Calculated properties

crystal & space group & case & method & result & experimental value \\
\hline
Rh5PtAu2Zn4 & I4/mmm & - & PET-OMAD-S (machine-learned potential) & average volume per atom 13.9 Å3/atom & - \\
SnGe3O6 & R3 & - & r²SCAN+rVV10 & formation enthalpy -1.56 eV/atom & - \\
tetragonal MnNb$_{4}$ & I4/m & biaxially strained by +3% in the (001) plane & GGA-PBEsol & average volume per atom 16.6 Å3/atom & - \\
Li2Sr2PAs & P-6m2 & - & GGA-PBEsol & elastic stiffness constant C$_{13}$ 23.97 GPa; elastic stiffness constant C$_{33}$ 68.05 GPa; elastic stiffness constant C$_{44}$ 38.22 GPa; Poisson's ratio from the Hill-averaged bulk and shear moduli 0.179; polycrystalline P-wave velocity 5.094 km s⁻¹; polycrystalline transverse sound velocity 3.186 km s⁻¹ & - \\
Cs2TaNbO6 & Imm2 & - & HSE & crystal density 5.652 g/cm^3; average nearest-neighbour interatomic distance 2.070 angstrom; a-axis length 7.102 angstrom; cell length b 7.270 angstrom; unit-cell parameter c 7.234 angstrom; ⟨d⟩ from the Cs site to its 12 NNs 3.278 angstrom & - \\
tetragonal ordered Sn$_{0.25}$Si$_{0.75}$ & P$\bar{4}$m2 & at a pressure of 1 GPa & GGA-PBEsol & average volume per atom 22.9 Å3/atom & - \\
W2ZnO4 & Fd-3m & -1.5% biaxial strain in the (111) plane & r²SCAN & calculated band-gap energy 0.00 eV & - \\
monoclinic ordered InAs$_{0.5}$P$_{0.5}$ & Cm & - & GFN1-xTB (tight binding) & average volume per atom 27.2 Å3/atom & - \\
LaScS2 & R-3m & - & r²SCAN & bulk resistivity × MFP, basal plane 13.88 10⁻¹⁶ Ω m²; ρλ figure of merit for c-axis transport 11.72 10⁻¹⁶ Ω m² & - \\
trigonal Sn$_{2}$CuNiCo & P3m1 & - & r²SCAN & crystal density 8.942 g/cm^3; average nearest-neighbour interatomic distance 2.510 angstrom; a-axis length 4.176 angstrom; unit-cell parameter c 5.148 angstrom; average distance from the Sn site to its first coordination shell 2.620 angstrom & - \\
rhombohedral NbLa$_{2}$LiO$_{6}$ & R3 & - & MACE-MPA-0 (machine-learned potential) & elastic stiffness constant C$_{44}$ 38.42 GPa; Poisson's ratio from the Hill-averaged bulk and shear moduli 0.215; polycrystalline P-wave velocity 4.362 km s⁻¹; polycrystalline transverse sound velocity 2.629 km s⁻¹; Debye temperature from elastic constants 365.4 K & - \\
Cu2In & C2/c & +2.4% biaxial strain in the (010) plane, other dimensions held & r²SCAN & density of states within about 0.2 eV of the Fermi energy 0.277 states/eV per atom; E$_{strain}$ 12.59 meV/atom; average in-plane stress (tensile positive) 5.200 GPa & - \\
tetragonal ordered Mg$_{0.5}$Zn$_{0.5}$O & P4/nmm & - & HSE & calculated band-gap energy 3.72 eV & Mg0.5Zn0.5O (alloy): band gap 4.5 eV (film) \\
Zr3SSe3Te2 & P3m1 & - & LDA & average volume per atom 24.6 Å3/atom & - \\
cubic CdSe & Fm$\bar{3}$m & biaxially strained by +1% in the (001) plane & GGA-PBEsol & calculated band-gap energy 0.00 eV & unstrained CdSe (phase not stated): band gap 1.67 eV (300 K, direct; zincblende and wurtzite not distinguished) \\
rhombohedral Al$_{5}$In$_{2}$P$_{3}$As$_{4}$ & R3m & - & SevenNet-0 (machine-learned potential) & elastic stiffness constant C$_{44}$ 20.60 GPa; Poisson's ratio from the Hill-averaged bulk and shear moduli 0.316; hardness (Vickers, empirical estimate) 4.093 GPa; polycrystalline P-wave velocity 5.178 km s⁻¹; polycrystalline transverse sound velocity 2.684 km s⁻¹; Debye temperature from elastic constants 310.7 K & - \\
wurtzite LaN & P63mc & - & HSE & calculated band-gap energy 2.20 eV & - \\
cubic GaAgSr$_{2}$ & Fm$\bar{3}$m & - & GGA-PBEsol & density of states within about 0.2 eV of the Fermi energy 0.770 states/eV per atom; average v$_{F}$ 4.255 10⁵ m/s; VRH shear modulus G 17.18 GPa; VRH-averaged elastic modulus E 44.04 GPa; elastic stiffness constant C$_{11}$ 46.62 GPa; elastic stiffness constant C$_{12}$ 27.12 GPa & - \\
tetragonal NiPtRhW & I$\bar{4}$m2 & - & r²SCAN+rVV10 & average volume per atom 13.6 Å3/atom & - \\
InAl3N3As & P3m1 & - & PET-OMat-S (machine-learned potential) & average volume per atom 14.6 Å3/atom & - \\
trigonal VHf$_{2}$Se$_{4}$Te$_{2}$ & P3m1 & fixed Hf$_{2}$SnSe$_{4}$Te$_{2}$ cell & optB88-vdW & density of states within about 0.2 eV of the Fermi energy 0.435 states/eV per atom; DOS spin polarization near E$_{F}$ 71.68 %; maximum spin magnetic moment on a single atom 1.502 μ_B & - \\
monoclinic Zn$_{6}$NbZrY$_{4}$ & C2/m & - & SevenNet-l3i5 (machine-learned potential) & average volume per atom 20.8 Å3/atom & - \\
tetragonal Pt$_{3}$PdCo$_{4}$ & I4/mmm & - & MACE-MPA-0 (machine-learned potential) & average volume per atom 13.5 Å3/atom & - \\
tetragonal CdSr$_{2}$O$_{3}$ & I4/mmm & - & AM05 & formation enthalpy -2.11 eV/atom & - \\